Computed values

Compound	Symmetry	Theory	Result
Li4AlIrO6	C2, no. 5	HSE06	calculated band gap 1.11 eV
Fe3PtSb8	P2/m, no. 10	r2SCAN	nearest neighbours (Fe–Sb) 2.53 Å; nearest neighbours (Pt–Sb) 2.68 Å
Cs2PuBr5Cl	I4mm, no. 107	HSE06	calculated band gap 2.40 eV
Cs3RbMn2Cl9	P-3m1, no. 164	HSE06	sizes of the largest moments within atomic spheres (Mn) 4.19 μB